Calculated properties

Calculations on BInPSb (R3m, rhombohedral) with MACE-MPA-0+D3(BJ) (machine-learned potential) yield a shear modulus (VRH average) of 29.10 GPa, an aggregate Young's modulus Y (VRH) of 77.20 GPa, a C11 of 121.1 GPa, a C12 of 51.86 GPa, a C13 of 44.93 GPa and a C33 of 142.0 GPa.

With MACE-MPA-0 (machine-learned potential), we obtain for Cu4S2Se3Sn2Te (P1, triclinic) a shear modulus (VRH average) of 17.36 GPa, an aggregate Young's modulus Y (VRH) of 46.69 GPa, a maximum phonon frequency at Γ (simulation cell) of 269.3 cm^-1, a Cu2SnSSe2–Cu2SnSTe2 mixing energy (Cmc21 endmembers as reference) of 4.320 meV/atom, a VRH Poisson's ratio of 0.345 and a polycrystalline longitudinal sound velocity of 3.686 km s⁻¹.